First-principles data

Calculations on trifluoroacetylacetone (enol) adsorbed on α-cristobalite SiO2(101) with 4.9 single silanols per nm² (coverage 0.61 per nm², intact) with ωB97M-V//r2SCAN+rVV10 (remark: the same calculation in r2SCAN+rVV10 missed its lab check) yield an adsorption energy, defined as E(adsorbate/surface) − E(surface) − E(free adsorbate) of -0.91 eV.

With r2SCAN+rVV10, we obtain for benzaldehyde adsorbed on bare monoclinic WO3(001) (coverage 0.92 per nm², intact) an adsorption energy, defined as E(adsorbate/surface) − E(surface) − E(free adsorbate) of -1.42 eV.

Calculations on HF on fluorinated m-HfO<sub>2</sub>(-111), surface F density 18.3 × 10¹⁴ cm⁻² (coverage 0.76 per nm², intact) with rev-vdW-DF2//r2SCAN+rVV10 (remark: not checked against measurements; the surface is metastable, as it has a lower form; a bond of the surface opens) yield an adsorption energy, defined as E(adsorbate/surface) − E(surface) − E(free adsorbate) of -0.62 eV.

With rev-vdW-DF2, we obtain for SiMe4 adsorbed on bare C54-TiSi2(001) (coverage 0.64 per nm², intact) (remark: not checked against measurements; the thin slab distorts; the surface is metastable, as it has a lower form) an adsorption energy, defined as E(adsorbate/surface) − E(surface) − E(free adsorbate) of -0.66 eV.

Calculations on NO on the Co/Si-terminated (110) surface of CoSi<sub>2</sub> with r2SCAN+rVV10//rev-vdW-DF2 (remark: the same calculation in rev-vdW-DF2 missed its lab check) yield an energy of adsorption (negative = exothermic) of -2.12 eV and a formation energy referenced to gas-phase NH<sub>3</sub>, H<sub>2</sub>O and H<sub>2</sub> of 2.34 eV.

Calculations on CO adsorbed on Al/Ni-terminated NiAl(110) precovered with 4.3 CO per nm² (0.94 nm² cell) with RPBE//rev-vdW-DF2 (remark: the same calculation in rev-vdW-DF2 missed its lab check on clean surfaces) yield an energy of adsorption (negative = exothermic) of -0.80 eV and an adsorption energy difference from the bare surface (positive if weaker) of 0.12 eV.

Calculations on HF* on O-precovered Ru(0001), 11.8 O nm⁻² (1.02 nm² cell) with r2SCAN+rVV10//rev-vdW-DF2 (remark: the same calculation in rev-vdW-DF2 missed its lab check on clean surfaces) yield an energy of adsorption (negative = exothermic) of -0.27 eV and an adsorption energy difference from the bare surface (positive if weaker) of 0.05 eV.

With r2SCAN+rVV10//rev-vdW-DF2, we obtain for AlH2F adsorbed on Al/Co-terminated CoAl(110) (remark: the same calculation in rev-vdW-DF2 missed its lab check; the slab's lower magnetic state isn't used) an energy of adsorption (negative = exothermic) of -4.00 eV and a ΔE<sub>f</sub> (vs. Al(s), HF(g), H<sub>2</sub>(g)) of -4.33 eV.

Calculations on H<sub>2</sub> on CO/Mo(110) at a precoverage of 7.1 CO/nm² (1.12 nm² cell) with rev-vdW-DF2 (remark: this method missed its lab check on clean surfaces) yield an energy of adsorption (negative = exothermic) of -0.23 eV.

With rev-vdW-DF2//r2SCAN+rVV10, we obtain for atomic S adsorbed on hydroxylated anatase TiO2(001), with 4.7 terminal OH per nm² (coverage 0.78 per nm²) (remark: not checked against measurements; the real surface's reconstruction is left out) an adsorption energy, defined as E(adsorbate/surface) − E(surface) − E(free adsorbate) of -1.66 eV.

Calculations on MeOH adsorbed on fluorinated α-Al2O3(0001), with 15.3 bridging F per nm² (coverage 0.73 per nm², intact) with HSE06-D3//r2SCAN+rVV10 (remark: not checked against measurements) yield an adsorption energy, defined as E(adsorbate/surface) − E(surface) − E(free adsorbate) of -0.23 eV.

Calculations on Si(OEt)4 adsorbed on Si(111), with one CH3 on each top Si atom (coverage 0.87 per nm², intact) with HSE06-D3//r2SCAN+rVV10 (remark: not checked against measurements) yield an adsorption energy, defined as E(adsorbate/surface) − E(surface) − E(free adsorbate) of -0.62 eV.

With vdW-DF2, we obtain for HCl on the Ti-ended clean TiN(111) slab (coverage 1.08 per nm², intact) (remark: the same calculation in r2SCAN+rVV10 missed its lab check; at best metastable, as a reacted form is lower in r2SCAN+rVV10) an adsorption energy, defined as E(adsorbate/surface) − E(surface) − E(free adsorbate) of -0.24 eV.

With vdW-DF2, we obtain for HfF4 adsorbed on bare Cu(111) (coverage 1.14 per nm², intact) (remark: the same calculation in r2SCAN+rVV10 missed its lab check) an adsorption energy, defined as E(adsorbate/surface) − E(surface) − E(free adsorbate) of -0.31 eV.

With HSE06-D3//r2SCAN+rVV10, we obtain for Si(nPr)(OMe)3 adsorbed on amorphous Si3N4 with 4.3 NH2 and 4.3 NH per nm² (coverage 0.43 per nm², intact) (remark: not checked against measurements; one small patch, and a learned potential made the glass; the surface is metastable, as it has a lower form) an adsorption energy, defined as E(adsorbate/surface) − E(surface) − E(free adsorbate) of -0.95 eV.

With rev-vdW-DF2//r2SCAN+rVV10, we obtain for ZnCl2 adsorbed on bare bixbyite In2O3(111) (coverage 0.56 per nm², intact) (remark: not checked against measurements) an adsorption energy, defined as E(adsorbate/surface) − E(surface) − E(free adsorbate) of -1.92 eV.